- amorphous Zn53Ga18In18Sn11 oxide: r2SCAN+rVV10 (remark: a learned potential made the glass) density 5.992 g/cm³, Young's modulus 107 GPa, mean coordination of the cations 4.72, mean bond length 2.019 Å, formation energy -1.73 eV/atom
- amorphous Co65Fe14B11Hf10: r2SCAN (remark: a learned potential made the glass) density 9.458 g/cm³, mean coordination 12.2, mean bond length 2.531 Å, formation energy -0.0268 eV/atom
- amorphous Co61B20P19: r2SCAN (remark: a learned potential made the glass) density 7.461 g/cm³, mean coordination 10.9, mean bond length 2.351 Å, formation energy -0.146 eV/atom
- a-SiSe (atomic ratio Si:Se = 34:66): r2SCAN+rVV10 (remark: a learned potential made the glass) density 3.226 g/cm³, Young's modulus 12.9 GPa, mean coordination 2.68, mean bond length 2.293 Å, formation energy -0.390 eV/atom
- a-Zr–Ba–O (23.1 at.% Zr, 15.4 at.% Ba and 61.5 at.% O): r2SCAN+rVV10 (remark: a learned potential made the glass) density 5.316 g/cm³, Young's modulus 74.5 GPa, mean coordination of the cations 6.37, mean bond length 2.402 Å, formation energy -3.50 eV/atom
- a-Al–O–N (45.2 at.% Al, 29.1 at.% O and 25.8 at.% N): r2SCAN+rVV10 (remark: a learned potential made the glass) density 3.112 g/cm³, Young's modulus 200 GPa, mean coordination of the cations 4.25, mean bond length 1.851 Å, formation energy -2.28 eV/atom
- a-GeTeSe (atomic ratio Ge:Te:Se = 31:21:48): r2SCAN+rVV10 (remark: a learned potential made the glass) density 4.538 g/cm³, Young's modulus 16.2 GPa, mean coordination 2.61, mean bond length 2.456 Å, formation energy -0.123 eV/atom
- a-Al–Si–O–N (38 at.% Al, 4.2 at.% Si, 42.1 at.% O and 15.6 at.% N): r2SCAN+rVV10 (remark: a learned potential made the glass) density 3.080 g/cm³, Young's modulus 177 GPa, mean coordination of the cations 4.36, mean bond length 1.818 Å, formation energy -2.64 eV/atom
- a-Si–Ti–O–N (31.3 at.% Si, 3.1 at.% Ti, 59 at.% O and 6.6 at.% N): a learned potential density 2.359 g/cm³, number density 68.82 atoms/nm³, mean coordination of the cations 4.032
- amorphous Hf51Al49 oxynitride with 12% N: r2SCAN+rVV10 (remark: a learned potential made the glass) density 7.142 g/cm³, Young's modulus 160 GPa, mean coordination of the cations 5.50, mean bond length 2.000 Å, formation energy -3.23 eV/atom
- a-Si–O–N (35 at.% Si, 55.3 at.% O and 9.8 at.% N): a learned potential density 2.381 g/cm³, number density 71.58 atoms/nm³, mean coordination of the cations 3.996
- a-Si–Al–O–N (33.9 at.% Si, 4.2 at.% Al, 37.8 at.% O and 24.2 at.% N): r2SCAN+rVV10 (remark: a learned potential made the glass) density 2.725 g/cm³, Young's modulus 147 GPa, mean coordination of the cations 3.99, mean bond length 1.692 Å, formation energy -2.14 eV/atom
- amorphous FeTaB alloy (atomic ratio Fe:Ta:B = 57:8:35): r2SCAN (remark: a learned potential made the glass) density 8.358 g/cm³, mean coordination 11.7, mean bond length 2.412 Å, formation energy -0.0584 eV/atom
- a-Hf–Zr–La–O–N (24.9 at.% Hf, 10 at.% Zr, 3.4 at.% La, 35.2 at.% O and 26.5 at.% N): r2SCAN+rVV10 (remark: a learned potential made the glass) density 8.544 g/cm³, Young's modulus 154 GPa, mean coordination of the cations 6.06, mean bond length 2.187 Å, formation energy -2.82 eV/atom
- a-Ta–Al–Si–O (17.9 at.% Ta, 9.6 at.% Al, 4.5 at.% Si and 68.1 at.% O): r2SCAN+rVV10 (remark: a learned potential made the glass) density 5.870 g/cm³, Young's modulus 86.7 GPa, mean coordination of the cations 4.99, mean bond length 1.869 Å, formation energy -3.05 eV/atom
- a-Al–Si–La–O (18.5 at.% Al, 14.8 at.% Si, 3.7 at.% La and 63 at.% O): a learned potential density 2.990 g/cm³, number density 73.87 atoms/nm³, mean coordination of the cations 4.462